DFT results

Compound, Symmetry, System, expt., Method, Result
hexagonal IrCu3, P63/mcm, -, -, r2SCAN meta-GGA, calculated band gap Eg 0.00 eV
inverse spinel CuFe2O4, Imma, -, "CuFe2O4 (phase not stated): formation enthalpy -966.5 kJ/mol, or -1.431 eV/atom (298 K)", r2SCAN meta-GGA, ΔHf -1.40 eV atom⁻¹
rhombohedral Nb2CSe2(0001) slab, R-3m, -, -, r2SCAN meta-GGA, work function φ 5.33 eV
trigonal Sr2CaF6, P-3m1, -, -, "r²SCAN+U, scaled to measurement", Mn²⁺ emission energy (r2SCAN+U) 2.43 eV
rhombohedral GeSbTe3, R3m, -, -, r²SCAN+rVV10, ΔHf -0.06 eV atom⁻¹
tetragonal Ti4TcO10, I41/a, -, -, r2SCAN meta-GGA, net magnetization 0.00 μB/atom
hexagonal LaP, P63/mmc, -, LaP (Fm-3m): density 5.22 g/cm³, HSE06 hybrid DFT, calculated lowest direct bandgap 0.30 eV; calculated SOC-corrected band gap 0.26 eV; calculated density 4.96 g/cm^3; energy above the convex hull of competing phases 233 meV per atom
TaW4GeB2, I4/mcm, (102) surface, -, r2SCAN meta-GGA, work function φ 4.37 eV
monoclinic Tl2In2SeS3, C2/c, carriers: holes, -, HSE06 hybrid DFT, HSE06 hole effective mass along the lightest direction 0.22 m_e; HSE06 hole effective mass along the heaviest direction 0.77 m_e; assured HSE06 hole DOS effective mass 0.47 m_e; HSE06 hole complexity factor 1.2; assured valence-band Fermi surface complexity factor Nv*K* from HSE06 1.2; smallest HSE06 direct gap between the top two valence bands near the band edge 0.55 eV
orthorhombic TiRhAs, Pnma, -, -, r2SCAN meta-GGA, net magnetization 0.00 μB/atom
tetragonal Mn2Fe3O2, I4/mmm, -, -, r2SCAN meta-GGA, mean atomic volume 11.4 A^3/atom
orthorhombic ScP5O14, Pnma, -, -, r2SCAN meta-GGA, bulk modulus B0 64 GPa